When Bi2AlScO6 [Cm] is calculated with r2SCAN+D3(BJ) (remark: doubtful: the cell and its end members may not have kept one structure), the ΔH_mix relative to ScBiO3 (C2/m) and AlBiO3 (C2/m) is 21.42 meV atom⁻¹.
We ran HSE03 on Sn2MnCr3 [P4mm] and found that its lowest ω_opt(Γ) (< 0 if imaginary) is 89.17 cm-1.
When A15 PtMo3 [Pm-3n] is calculated with PET-MAD-S 1.6 (machine-learned potential), the E_f is -0.1 eV atom⁻¹.
When Ca2MgAsSb [Cmc21] (at 6 GPa) is calculated with revM11, the calculated Eg (direct) is 6.117 eV.
We ran r²SCAN on D022 VNi3 [I4/mmm] (+0.75% biaxial strain in the (001) plane) and found that its density of states within about 0.2 eV of the Fermi energy is 0.609 states/eV per atom, its average Fermi velocity is 2.899 10⁵ m/s, its strain energy per atom is 1.213 meV atom⁻¹ and its average of the two in-plane principal stresses (tension taken as positive) is 2.418 GPa.
We ran GGA-PBEsol on SnKS3 [P-1] (-3% (001) biaxial strain) (remark: without LO-TO splitting) and found that its highest optical phonon frequency at Γ is 465 cm-1.
We ran PET-OMAD-S (machine-learned potential) on Al2Se2Te [I41md] (-4.5% uniaxial strain along [100]) and found that its volume is 27 Å3/atom.
We ran HSE on Ca2PdNiZn [Imm2] (+3% biaxial strain in the (001) plane) and found that its calculated band gap is 0.0 eV.
When MoTiN2 [Amm2] is calculated with PET-OMat-S (machine-learned potential), the E_f is -1.1 eV atom⁻¹.
We ran r²SCAN on AlMg2GeP [P21/m] and found that its density of states within about 0.2 eV of the Fermi energy is 0.097 states/eV per atom.
When Al2SbBi [I-42d] is calculated with r2SCANh, the calculated band gap is 1.4 eV.
When La6P2SeS3 [C2] is calculated with r²SCAN, the E_f is -2.3 eV atom⁻¹.